Q: What does LAK on r²SCAN geometries give for an O atom (bonded to 3 In and 1 Zn; 2.75 Å from the defect) at an O vacancy (charge +2; the missing O was bonded to 3 In and 1 Zn; nearest metals Zn at 1.7 Å, In at 2.2 Å, In at 2.3 Å, Ga at 3.1 Å and Ga at 3.3 Å) in InGaZnO4 with an amorphous structure (remark: such values missed their lab check; a learned potential made the glass; includes a lasting rearrangement of the glass)?
A: The electric quadrupole coupling constant C_Q of the O-17 nucleus is 3.12 MHz.